Calculated properties

- HfO2 in Pca21, N on O's site next to Sr on Hf's site, in its lowest form at each charge: HSE06 (remark: not checked against measurements) ΔE^f (q = +1, EF = Ev, hydrostatic, ΔV/V0 = -1.5%) 380 meV, ΔE^f (q = +1, EF = Ev, hydrostatic, ΔV/V0 = +1.5%) -378 meV, formation energy at -2% (001) biaxial strain relative to the unstrained crystal, charge state +1, Fermi level at the valence band maximum 780 meV, formation energy at +2% (001) biaxial strain relative to the unstrained crystal, charge state +1, Fermi level at the valence band maximum -803 meV, ΔE^f (q = +1, EF = Ev, σ ∥ [100], ε = -1%) 60 meV, ΔE^f (q = +1, EF = Ev, σ ∥ [100], ε = +1%) -63 meV